Within WC, a C atom occupying a N lattice site (site 3 of 4) in GeN4Si2 (space group P21/m) (1 in 16) is found to have a net μ_spin per cell of 1 μ_B and a largest atomic spin magnetic moment of 0.562 μ_B. Within LDA, a nanosheet of 3R-MoTe2 (space group R3m) (2 layers) (remark: doubtful) is found to have an ionisation energy of 4.34 eV. As measured, MoTe2 (P63/mmc) has an ionisation energy of 4.9 eV ((0001) face, photoemission). KSn3P3 (potassium tin phosphide) (space group Pnma) was studied in GGA-PBE, where its lattice parameter a equals 10.36 Å, its unit-cell edge length b equals 4.006 Å, its lattice constant c equals 19.88 Å, its crystal density equals 3.932 g/cm3, its mean distance to the closest neighbouring atom equals 2.680 Å and its mean nearest-neighbour (NN) distance of tin for a coordination number of 3 equals 2.640 Å. Ge2O6Ti (space group C2) was studied in PBE+U, where its electron effective mass equals 1.08 mₑ. Within GGA-PBEsol, Zr substituting for Nb in TaNbO5 (space group Pm) (1 in 4) is found to have a lattice parameter a of 3.861 Å, a unit-cell edge length b of 3.871 Å, a lattice constant c of 6.771 Å, an average bond length at the dopant site (6 nearest neighbors) of 2.084 Å and an atomic volume change ΔΩ/Ω_0 of 1.500 %. Within LDA, a nanosheet of BiBr3 (bismuth bromide) (space group C2/m) (2 layers) is found to have an ionisation energy of 6.98 eV. Na4H3F (space group Pm-3m) was studied in GGA-PBEsol, where its E_form equals -0.83 eV per atom. The (1 1 0) face of IrCoAl2 intermetallic (space group Fm-3m) (12.4 Å film) was studied in GGA-PBEsol, where its E_surf equals 2.19 J m-2.